Computed values

According to DFT-r2SCAN, MgZnO2 (Pmc2₁) with 6.25% F substitution for O (2.6×10²¹ cm⁻³) (ordered alloy, periodic array of neutral dopants, site beside 2 Mg and 2 Zn, at the undoped r2SCAN lattice, site symmetry m) (remark: not checked against measurements; another form is close in energy, and other methods may prefer it) has a mean F nearest-neighbour bond length of 2.137 angstrom, a distance from F to its closest neighboring atom of 1.993 angstrom, a largest distance from F to a nearest neighbor of 2.278 angstrom, an off-centre displacement of fluorine of 0.14 angstrom, an average first-nearest-neighbor (1NN) distance at the host site prior to substitution of 1.977 angstrom and an average relative change in lattice parameter for an unconstrained cell of 0.683 %.